Calculated properties

trigonal Hf2Sn2PtS10 [P-3m1] was studied in LAK (remark: doubtful: it includes the strain energy of another functional's geometry), where its ΔEf equals -1.04 eV per atom. monoclinic La4Se3SCl4 [Pm] was studied in HSE06, where its ΔEf equals -2.45 eV per atom. hexagonal KNaTe [P-62m] was studied in BEEF-vdW, where its ΔEf equals -1.02 eV per atom. rhombohedral AuInTe2 [R3m] was studied in r2SCAN-L (remark: doubtful: it includes the strain energy of another functional's geometry), where its ΔEf equals -0.24 eV per atom.